Simulation summary

[TASK] cubic lithium hexahydridoplatinate(IV) in Fm-3m, #225: calculated Eg^dir = 5.627 eV
[r2SCAN] monoclinic Sc2Ge2Te5 in Cm, #8: calculated Eg^dir = 1.255 eV